At the hybrid DFT (HSE06) level, Rb2CaCl2I2 (space group No. 139) shows a calculated smallest direct gap of 5.243 eV.
According to HSE12, SrCaMg4Si2Sn2 (space group No. 38) has a density of states within about 0.2 eV of the Fermi level of 0.200 states/eV per atom.
At the r2SCAN0 level, RbClF6 (space group R-3m) shows a calculated smallest direct gap of 5.441 eV.
At the DFT (PBEsol) level, pyrochlore Lu2Zr2O7 (space group Fd-3m) shows a formation energy of -3.47 eV per atom.
At the SevenNet-l3i5 (machine-learned potential) level, InAl2N3 (space group No. 156) shows a formation energy of -0.84 eV per atom.
According to DFT (r2SCAN), RbK5P2 (space group P3m1) (-1.5% biaxial strain in the (0001) plane) has a volume of 35.0 Å³ per atom.
At the r2SCAN+D3(BJ) level, ZrTeS4 (space group No. 12) shows a formation energy of -0.93 eV per atom.
At the DFT (r2SCAN) level, Ta4Rh3Au5 (space group No. 8) shows a volume of 16.4 Å³ per atom.